Simulation summary

formula  space group  functional  remark  ω<sub>max</sub>(Γ) [cm⁻¹]
SnSi<sub>5</sub>  Imm2, No. 44  PBEsol  without LO-TO splitting  497